First-principles data

Within rev-vdW-DF2, the band of the Si-O stretch of OH bonded to Hf and Si (mixed with the torsion of OH bonded to Si; 2 modes per cell) at the reacting site before the step Hf-O-H* + GaMe3 → Hf-O-GaMe2* + CH4 (earlier: HfCl4 binds at O-H and loses Cl as HCl, then H2O replaces the grafted group's Cl with OH, releasing HCl (three times)) on low-cristobalite SiO₂(101) (single-silanol coverage: 4.9 nm⁻²) (slab model with a cell area of 1.6 nm²) (remark: not checked against measurements) is found to have an infrared intensity (per cell, field normal to the surface) of 29 km/mol.